Computed values

HSE06 predicts that MgMo2S4 (magnesium molybdenum sulfide) (space group #2) has a theoretical E_g^dir of 1.38 eV, a theoretical density of 4.78 g/cm³ and a ΔE vs. competing phases of 45 meV/atom. r2SCANh gives SrC2N4H2 (space group #15) a theoretical E_g^dir of 5.39 eV, a bandgap calculated with spin–orbit coupling (SOC) of 5.35 eV, a theoretical density of 2.64 g/cm³ and a ΔE vs. competing phases of 86 meV/atom. r2SCAN gives TlMgBO3 (space group #198) a theoretical E_g^dir of 4.25 eV. HSE06 gives ScSiS3 (space group #148) a theoretical E_g^dir of 2.15 eV.